chromium gallium carbide MAX phase, Sb-for-Ga substitution, 1-in-8 replacement by PBEsol → cell parameter a 2.868 Å, lattice parameter c 12.35 Å, mean dopant–neighbour distance over the 12 closest atoms 2.768 Å, volume change per atom 2.388 %
thallium(I) fluoride (TlF) in Pbcm, 2D sheet, 2-layer-thick film by LDA → EA 2.88 eV
Sn2RhNiLa in P4/nmm by r2SCAN+rVV10 → average DOS within approximately ±0.2 eV of the Fermi level 0.473 states/eV per atom
AgPdBaSb2 in Cmme, Bi-for-Sb substitution (4-fold site), 1-in-12 replacement by HSE06 → ΔE_sub 0.32 eV
Au3Co2Ti3(10-10) surface in P-62m, d_slab = 17.6 Å by HSEsol → computed energy band gap 0.00 eV
Ta2NiS4 in P-3m1 by LDA → average DOS within approximately ±0.2 eV of the Fermi level 0.547 states/eV per atom, highest spin magnetic moment among all atomic sites 0.000 μB
BiSrO2Cl(010) surface in P21/m, d_slab = 4.2 Å by LDA → E_vac − E_VBM 6.18 eV
hexagonal gallium sesquisulfide, Cu-for-Ga substitution (site 1 of 2), 1-in-12 replacement by PBEsol → ΔE_sub 1.97 eV
SbPbF7 in P-1, Sn-for-Pb substitution, 1-in-4 replacement by DD-r2SCANH → computed largest Eg near the Fermi energy 6.343 eV, computed gap between the highest occupied and lowest unoccupied levels 6.343 eV
Tl2HSBr(100) surface in P21/m, d_slab = 12.0 Å by HSEsol → computed energy band gap 2.66 eV
MgPt2In in I4/mmm, (100) surface, 10.4 Å film by r2SCAN+rVV10 → computed energy band gap 0.00 eV
Al4GaN5(100) surface in I-4, d_slab = 13.9 Å by r²SCAN → E_vac − E_VBM 5.87 eV
In3GaZn8La3 in P1, well-separated dopants by PBEsol (remark: doubtful: the reference from which the result counts may be unsound) → pair interaction energy (negative = attractive) 0.007 eV
Mo3TiSe8 in Pmm2, As-for-Se substitution (site 3 of 4), 1-in-16 replacement by GFN1-xTB (tight binding) (remark: doubtful: it relaxed to a cell whose proportions differ from the given one's by over 8%) → average DOS within approximately ±0.4 eV of the Fermi level 0.714 states/eV per atom
Mo3TiS7Se in Pm, neutral Mo vacancy defect (next to 4 S and 2 Se), 24-atom cell, μi = μi(pure element) by r²SCAN (remark: doubtful: it includes the strain energy of another functional's geometry) → energy of formation 5.84 eV
SnPtPd in P-62m, Al-for-Sn substitution (next to 6 Pd and 3 Pt), 1-in-9 replacement by r2SCAN+SOC → average DOS within approximately ±0.4 eV of the Fermi level 0.261 states/eV per atom
MgSr4Ba5(110) surface in P4/mmm, d_slab = 9.2 Å by LDA → computed energy band gap 0.00 eV
Al2In3N4As in R3m by r²SCAN → average DOS within approximately ±0.2 eV of the Fermi level 0.054 states/eV per atom
IrTi4Zr(100) surface in C2/m, d_slab = 12.1 Å by r²SCAN → electron work function 3.49 eV
SnAg5 in Cmmm by PET-OMat-S (machine-learned potential) → cell volume per atom 18.8 Å³ per atom
TiWB2 in Amm2 by PBEsol → E_form -0.85 eV/atom
Au5Pd3 in Cmmm by rSCAN (remark: doubtful: it includes the strain energy of another functional's geometry) → E_form -0.09 eV/atom
Zn7HgS4Te4 in P3m1, neutral Zn vacancy defect (site 4 of 7), 48-atom cell, μi = μi(pure element) by r2SCAN+D3(BJ)-ATM → energy of formation 1.84 eV
Ni2PtCo(100) surface in I4/mmm, d_slab = 3.6 Å by PBEsol → average DOS within approximately ±0.2 eV of the Fermi level 1.493 states/eV per atom, degree of spin polarisation around EF -69.01 %, highest spin magnetic moment among all atomic sites 2.028 μB
Pb2STe(001) surface in C2/m, d_slab = 7.2 Å by HISS → computed energy band gap 0.51 eV
Si2Se in Cmcm, 2D sheet, 1L by LDA → cleavage energy Ecl 0.23 J/m2
TaNbC2 in P-1, neutral Ta vacancy (site 2 of 2), 32-atom cell, from the pure elements by r²SCAN → energy of formation 4.48 eV
B2 CoGa in Pm-3m, Ag substituting for Ga, 1 in 16 by PBEsol → cell parameter a 2.864 Å, mean dopant–neighbour distance over the 8 closest atoms 2.559 Å, volume change per atom 0.999 %
B3P2N in Cmcm by vdW-DF (remark: doubtful: it includes the strain energy of another functional's geometry) → mixing energy relative to BN and BP in the P63/mmc structure 133.9 meV/atom
RbBr2Cl in P-1, F-for-Cl substitution, 1-in-6 replacement by HSE06 → computed largest Eg near the Fermi energy 3.511 eV, computed gap between the highest occupied and lowest unoccupied levels 3.511 eV
WHfSi in Pnma, neutral Hf vacancy defect, 24-atom simulation cell by r²SCAN → mean outward relaxation of the nearest neighbours around the defect -0.059 Å, maximum atomic displacement in the host lattice 0.157 Å
Ni5Co4Fe4(100) surface in I4/m, d_slab = 8.9 Å by r²SCAN → net magnetic moment μ 1.80 μB/atom